{"formula": "Sr6N3H2I", "sg": "P-3m1, No. 164", "xc": "r2SCAN", "nitrogen 2p occupation number per atom": 4.8, "DOS-weighted average of E − E_VBM over occupied N 2p states [eV]": -0.30, "hydrogen 1s occupation number per atom": 1.6, "DOS-weighted average of E − E_VBM over occupied H 1s states [eV]": -2.99, "iodine 5p occupation number per atom": 5.7, "DOS-weighted average of E − E_VBM over occupied I 5p states [eV]": -3.14}
{"formula": "Zn5AgY2", "sg": "Cmcm, No. 63", "xc": "r2SCAN", "yttrium 4d occupation number per atom": 2.5, "EF-referenced center of mass of the occupied Y 4d partial DOS [eV]": -2.00, "silver 4d occupation number per atom": 9.8, "EF-referenced center of mass of the occupied Ag 4d partial DOS [eV]": -5.25, "zinc 3d occupation number per atom": 10, "EF-referenced center of mass of the occupied Zn 3d partial DOS [eV]": -7.44}
{"formula": "Al2GaSb3", "sg": "Cc, No. 9", "xc": "r2SCAN+rVV10", "gallium 4s occupation number per atom": 1.1, "DOS-weighted average of E − E_VBM over occupied Ga 4s states [eV]": -6.83, "gallium 4p occupation number per atom": 2.0, "aluminum 3p occupation number per atom": 1.9, "antimony 5s occupation number per atom": 1.4, "DOS-weighted average of E − E_VBM over occupied Sb 5s states [eV]": -9.53}
{"formula": "C16H19BrN2O", "sg": "P-1", "xc": "r2SCAN+rVV10", "carbon 2p occupation number per atom": 2.8, "DOS-weighted average of E − E_VBM over occupied C 2p states [eV]": -5.06, "hydrogen 1s occupation number per atom": 0.7, "DOS-weighted average of E − E_VBM over occupied H 1s states [eV]": -5.31, "oxygen 2p occupation number per atom": 4.7, "DOS-weighted average of E − E_VBM over occupied O 2p states [eV]": -2.98}